SevenNet-0 (machine-learned potential) predicts that F12 Na2 Os1 Ru1 (space group C2) has a cell volume per atom of 15.7 Å³/atom.
r2SCAN meta-GGA gives a (010) film of Fe2CoPt3 (about 11 Å thick ({110} on the underlying tetragonal axes), with Ru for the outermost Fe) a magnetization M of 1.52 μ_B/atom.
BEEF-vdW predicts that HfV2SnS8 (space group Pm) (remark: doubtful: it relaxed to a cell whose proportions differ from the given one's by over 8%) has a magnetization M of 0.17 μ_B/atom.
rVV10 predicts that a sheet of WTe2 (space group P-6m2) (2 layers) has an energy of cleavage of 0.38 J/m2.
DFT (PBEsol) gives the Ir1 La4 Ru1 (010) surface (space group Cmmm) (14.2 Å film) a D(E) averaged from about 0.2 eV below to about 0.2 eV above EF of 0.717 states/eV per atom.
r2SCAN+D3(BJ) gives a neutral Al vacancy (next to 6 Al, 2 Pd and 6 Ru) in Ru3PdAl4 (space group Pmmm) (32-atom cell, from the pure elements) a ΔEf of 4.64 eV.
DFT (PBEsol) predicts that SrCaAg4Ge2S8 (space group P222) has a cell volume per atom of 21.3 Å³/atom.
rVV10 gives Mo1 S6 V2 (space group C2/m) (remark: without LO-TO splitting) a highest-frequency Γ mode without LO–TO splitting of 429 cm⁻¹.
HISS gives Zn incorporated on the Mg sublattice in AlB2-type magnesium diboride (space group P6/mmm) (1 in 24) a D(E) averaged from about 0.4 eV below to about 0.4 eV above EF of 0.152 states/eV per atom.
r2SCAN meta-GGA gives As6 Mo3 Nb1 (space group Cm) a D(E) averaged from about 0.4 eV below to about 0.4 eV above EF of 0.407 states/eV per atom.
r2SCAN+D3(BJ) gives a sheet of InSbSe (space group Cm) (2 layers) (remark: doubtful) an ionization potential of 4.90 eV.
r2SCAN meta-GGA gives the Au1 In8 (100) surface (space group I4/mmm) (4.9 Å film) (remark: doubtful: the cells may differ in a second way, such as a distortion that only some of them made, so their differences needn't come from the stated change) a surface energy of 0.46 J/m2.
PBEsol+DMFT gives TiFe7 (space group Im-3m) a largest long-lived d-shell local moment in the paramagnetic state of 2.000 μB and a max. d-shell μ_inst of 2.448 μB.
DFT-LDA gives the Cr2 N2 Ti1 W1 (110) surface (space group P4mm) (8.3 Å film) (remark: doubtful: it includes the strain energy of another functional's geometry) a surface energy of 2.29 J/m2.
MACE-MPA-0 (machine-learned potential) gives La2 O6 Pb1 Sn1 (space group R3) an E_form of -2.55 eV atom⁻¹.
r2SCAN+SOC predicts that neutral Pt on the Y site in Au2 Pt1 Y1 (space group I-4m2) (36-atom cell, from the pure elements) (remark: doubtful: it includes the strain energy of another functional's geometry) has a ΔEf of 3.46 eV.